First-principles data

crystal & space group & system & theory & remark & result \\
\hline
fluorinated anatase TiO2 (101) slab with 10.3 F atoms per square nanometre & - & reaction TiH2* + F* + H2(g) → TiH3* + HF(g) at a top Ti atom (originally bonded to 4 O and 2 F), 1.16 nm² cell & ωB97M-V//r²SCAN+rVV10 & not checked against measurements; a state may be metastable & ΔE_uptake of the ligand 2.95 eV \\
indium gallium oxide (amorphous, 1 In per 5 Ga) & - & O atom (bonded to 1 In and 2 Ga; 3.56 Å from the defect) (the higher in coupling of 2 such) at an O vacancy holding one H (charge +1; as H on metal; the missing O was bonded to 3 Ga; nearest metals Ga at 1.8 Å, Ga at 1.9 Å, Ga at 2.2 Å, Ga at 3.6 Å and Ga at 3.8 Å) & r2SCAN meta-GGA & such values missed their lab check; a learned potential made the glass & nuclear quadrupole coupling constant C_Q of ¹⁷O 5.54 MHz; EFG asymmetry parameter η 0.13 \\
sinoite (disilicon dinitride oxide) & - & C–P defect pair (C_N–P_Si), charge -1, spin 1/2, about C1 symmetry, nucleus: Si with 1 O at 1.63 Å and 3 N at 1.71 to 1.74 Å, 3.0 Å from the atom with the most spin & HSE06 hybrid DFT & this charge is never the stable one; the isotropic part lacks core polarization & isotropic hyperfine interaction with the ²⁹Si nucleus -26.3 MHz; A_dip(²⁹Si) (A∥ = A_iso + 2A_dip) -1.90 MHz \\
shorted FeCAP made of (001)-oriented Pca21 Hf0.5Zr0.5O2 and (111)-oriented, titanium-terminated TiN electrodes & - & 8 cation planes thick, ordered alloy, rock-salt TiN strained to fit the film, abrupt single-domain model, polarization counted from cubic fluorite, with V in place of all the outermost cations and 1/2 O added for each outermost cation at its top interface, polarized away from the top interface, at the interface that the polarization points toward & r²SCAN+rVV10 & not checked against measurements; some inner layers became distorted; the film reconstructed here & distance between the film's outermost cation plane and the first electrode plane 2.66 angstrom; corrugation of the electrode plane nearest the film 0.14 angstrom; σ_Bader (electrode half next to the interface) 5.88 e/nm²; Bader atomic charge averaged over the film's outermost O atoms -1.41 e; maximum height of the film's O atoms above its outermost cation plane 1.57 angstrom \\
amorphous Ga2O3 & - & O atom (bonded to 3 Ga; 3.93 Å from the defect) at an O vacancy (charge 0; the missing O was bonded to 2 Ga; nearest metals Ga at 1.4 Å, Ga at 1.6 Å, Ga at 2.7 Å, Ga at 3.6 Å and Ga at 3.6 Å) & LAK on r²SCAN geometries & such values missed their lab check; a learned potential made the glass & nuclear quadrupole coupling constant C_Q of ¹⁷O 4.78 MHz \\
titanium monosilicide (TiSi) & Pnma, #62 & Co diffusing by the vacancy mechanism, on Si's site, paired with a vacancy of Si, axes b < c < a & PBEsol on r²SCAN geometries & the same calculation in r2SCAN missed its lab check & activation energy for diffusion with a frozen-in vacancy concentration 2.47 eV \\
vacant O site near the boundary between non-crystalline La2O3 and non-crystalline SiO2 & - & 1.2 Å into the amorphous SiO2 from interface 1, total charge 0, reaction: Si-Si + HF → Si-F + H-Si & RPBE & one path at one site in one model; may include a change elsewhere in the stack; not checked against measurements & Ea,fwd 1.43 eV \\
Ge(100)-(2×1), with one OH and one H on each dimer, and every OH on the same side of the row & - & Cl atom (bonded to Ge of the surface; accepting an H bond from O) of reacted Cl2 (split into Cl (on Ge) and Cl (with no bond to the surface)), coverage 0.78 per nm² & HSE06 ΔSCF on r²SCAN+rVV10 geometries & other products may be lower & binding energy Eb of the chlorine 2p3/2 level with respect to the vacuum level of the surface without adsorbates (calibrated to one measured line) 203.39 eV \\
HZO (HfZrO4) & Pc, #7 & Hf-site Rh, net spin 1 μB at charge -2 and 0 μB at charge -3, in a metastable form at charge -3 & DD-r²SCAN & a lower electronic state was found; one vibration describes it poorly; the host also self-traps holes; such values missed their lab check & emission FWHM at 0 K for hole capture in charge state -3 0.49 eV \\
diamond cubic silicon & Fd-3m, #227 & Au substitutional neighboring a vanadium interstitial defect, charge -1, spin 3/2, about C3v symmetry, nucleus: Si with 4 Si at 2.36 to 2.43 Å and 1 V at 2.72 Å, 2.72 Å from the atom with the most spin, mean of 3 alike & HSE06 hybrid DFT & sensitive to the k-mesh; the isotropic part lacks core polarization & isotropic hyperfine interaction with the ²⁹Si nucleus 5.19 MHz; A_dip(²⁹Si) (A∥ = A_iso + 2A_dip) -2.59 MHz \\
gaseous ScCl3(thf) & - & name: trichloro(tetrahydrofuran)scandium & PBE0-D3(BJ)//ωB97X-D3(BJ) & not checked against measurements & vertical IP 10.23 eV; adiabatic ionization potential 9.60 eV; AEA 0.50 eV; VDE of the anion 1.29 eV \\
hydroxylated HfO2(001) of the monoclinic phase, with 7.6 bridging OH groups per nm² & - & reaction O-H* + O-Ta(NtBu)(NEt2)2* → (O)2Ta(NtBu)(NEt2)* + HNEt2 (later ligand exchange; following O-H* + Ta(NtBu)(NEt2)3 → O-Ta(NtBu)(NEt2)2* + HNEt2; the grafted Ta is bonded to two O and one OH of the surface), 1.06 nm² cell & RPBE//r²SCAN+rVV10 & r2SCAN+rVV10 missed its lab check on barriers & Ea 0.56 eV; reverse activation energy relative to the adsorbed products 1.16 eV \\
GaN, layered hexagonal, buckling suppressed by constraint, cation-site dopants Li (8.33%) and Zr (16.7%) & - & stress-free, one quasi-random Ga36Zr8Li4N48 cell & r²SCAN+rVV10 & not checked against measurements & a-axis length 3.401 angstrom; c 4.625 angstrom \\
alpha-Al2O3 & R-3c & Ge on Al's site next to Zn on Al's site, charge -1, spin 1/2, about C3 symmetry, nucleus: Al with 6 O at 1.83 to 2.00 Å, 3.46 Å from the atom with the most spin, mean of 3 alike & HSE06 hybrid DFT & this charge is never the stable one; the isotropic part lacks core polarization & smallest-magnitude principal value of the ²⁷Al hyperfine tensor 6.28 MHz; principal ²⁷Al hyperfine coupling of second-largest magnitude 6.72 MHz; largest-magnitude principal value of the ²⁷Al hyperfine tensor 8.32 MHz \\
iridium (Ir) & Fm-3m, #225 & complex of substitutional Cu_Ir with off-centre O_Ir, 108-site supercell, 4.85 Å apart, on lattice sites 4.72 Å apart, sharing no host neighbours, O beside 3 Ir & r2SCAN meta-GGA & - & minimum O-Ir distance 2.00 angstrom; offset Δr(O) from the lattice site 1.13 angstrom \\
F on O's site in amorphous In-Ga-Zn oxide (In:Ga:Zn = 2:1:1) & - & at an O site originally bonded to Zn at 1.91 Å, Zn at 1.95 Å, In at 2.18 Å, In at 2.28 Å & HSE06 hybrid DFT & a learned potential made the glass; not checked against measurements; one site in one model & Fermi level, counted upwards from the conduction band minimum, at which the ion takes two electrons and parts into a neutral O vacancy and a distant ion (charge +1) 0.83 eV \\
reaction Ni(dmap)* → Ni* + dmap* on Al-terminated Ni2Al3(10-11) & - & dmap: 1-dimethylamino-2-propoxide & RPBE//rev-vdW-DF2 & this method puts whole depositions too far uphill & ΔE of reaction with adsorbates at infinite separation 0.25 eV \\
transition state 4 for HF-mediated Si-N bond scission in SiF3-N(CH3)SiH3, a cluster model of SiCN, in aqueous solution & - & 3 further explicit waters, etchant at 1 mol/L, associative path; at this point: Si-N breaks and H transfer & B3LYP-D4/C-PCM & - & internuclear distance of the scissile Si–N bond to the leaving group 3.159 angstrom; abs(ν_imag) 58 cm⁻¹ \\
alpha-quartz silica & - & Si-site Os, charge -1, spin 3/2, about C2 symmetry, nucleus: Si with 4 O at 1.60 to 1.63 Å, 3.01 Å from the atom with the most spin, mean of 2 alike & PBEsol on HSE06 geometries & - & local spin population from Voronoi analysis 0.008 electrons \\
reaction Ru(dmpd)2* → Ru(dmpd)* + dmpd* on Ru(0001) precovered with 5.0 H per nm² & - & 1.59 nm² cell, dmpd: 2,4-dimethylpentadienyl & optB88-vdW//rev-vdW-DF2 & the same calculation in rev-vdW-DF2 missed its lab check on clean surfaces' barriers; the barrier may be far too high, as the path may not begin at the reactant's lowest pose; the search may have missed a lower arrangement of the layer; any barrier to entering the layer is left out; DFT didn't follow the whole path; the saddle is mainly another motion than the bond's breaking & transition-state energy referenced to the vapour-phase reactant -0.48 eV \\
zirconia (ZrO2) & P2_1/c, #14 & decohesion between adjacent (010) planes, baddeleyite structure, axes a < b < c, β = 99°, cut between atomic planes 0.08 Å apart, with O outermost on both sides & r2SCAN meta-GGA & not checked against measurements; may depend on the slab's thickness; the slab may have begun to change phase, so it may depend on the thickness & relaxed cleavage energy (sum over both faces, 1×1 cell) 2.98 J m⁻² \\
clean GaP(110) slab & - & reaction InCH3(g) → InCH3* (adsorption of a growth species), 1.25 nm² cell & r²SCAN+rVV10 & not checked against measurements & E_ads (negative = bound) -2.08 eV \\
cleavage of Si(CH3)(OC(CH3)(CHC(CH3)(O))) adsorbed on Pt(111) into surface-bound SiOC(CH3)(CHC(CH3)(O)) and CH3 fragments & - & - & rev-vdW-DF2 & not checked against measurements & ΔE of reaction with adsorbates at infinite separation 0.62 eV \\
gaseous SnEt2 & - & name: diethyltin & binary-encounter-Bethe (BEB) theory on G0W0 levels//ωB97X-D3(BJ) & this method missed its lab check & maximum total EI cross section 17.6 Å² \\